Simulation summary

DD-PBE0 on HSE06 geometries gives O-site N next to interstitial H (N_O–H_i) in ferroelectric orthorhombic hafnium oxide (charge +1, spin 1/2, on the O site with 3 Hf at a mean 2.10 Å, about C1 symmetry, nucleus: Hf with 6 O at 2.03 to 2.25 Å and 1 N at 2.22 Å, 2.22 Å from the atom with the most spin) (remark: this charge is never the stable one; the electron may be partly the host's own; the isotropic part lacks core polarization) an isotropic hyperfine coupling constant of ¹⁷⁷Hf of -7.20 MHz and a ¹⁷⁷Hf dipolar HFC A_dip (A∥ = A_iso + 2A_dip) of 0.83 MHz. r2SCAN on HSE06 geometries predicts that N on O's site next to W on Hf's site in HfZrO4 (space group Pc) (polar orthorhombic phase, Hf and Zr in alternate (001) planes, charge 0, spin 1/2, on the O site with 2 Hf and 1 Zr at a mean 2.11 Å, about C1 symmetry, nucleus: Hf with 7 O at 2.02 to 2.31 Å, 3.77 Å from the atom with the most spin) (remark: hardly checked against measurements for such a metal; the isotropic part lacks core polarization) has an isotropic hyperfine coupling constant of ¹⁷⁷Hf of 3.10 MHz and a ¹⁷⁷Hf dipolar HFC A_dip (A∥ = A_iso + 2A_dip) of 0.66 MHz.